Simulation summary

[HSEsol+SOC] SrCaZrPbO₆ (R3, no. 146), +0.8% [11̄00] uniaxial strain: calculated band gap = 3.9 eV
[LDA] ordered InP₀.₅Sb₀.₅ (R3m, no. 160), at 3 GPa: calculated band gap = 0.0 eV
[LDA] Cs2PdH4 (P42/mnm), +1.2% uniaxial strain along [001]: calculated band gap = 2.9 eV
[optB88-vdW] BaYPd₂Ga₂ (P3̄m1, no. 164): calculated band gap = 0.0 eV
[GGA-PBEsol] Ba2N2H (C2/c), -2% biaxial strain in the (001) plane: calculated band gap = 0.0 eV
[r²SCAN] Ba₂TlIO₆ (R3, no. 146), at the lattice parameters of Sr₂TlIO₆: calculated band gap = 2.0 eV
[r2SCAN+rVV10] boron nitride (Fmm2, no. 42), at 0.5 GPa: calculated band gap = 3.8 eV [experimental value: BN (hexagonal, P63/mmc) at ambient pressure: band gap = 6.4 eV (approximate)]
[LDA] BeIn₂SnAs₂P₂ (C2, no. 5), at 3 GPa: calculated band gap = 0.6 eV
[HSEsol] germanium carbide (P6̄m2, no. 187), under biaxial strain of -2% in the (0001) plane: calculated band gap = 1.1 eV
[MS1] Mg4STe3 (P3m1): calculated band gap = 2.6 eV
[LAK] GaAl3N3P (Amm2), at 5 GPa: calculated band gap = 0.2 eV
[LDA] ordered In₀.₆Al₀.₄As (R3m, no. 160), at 3 GPa: calculated band gap = 0.4 eV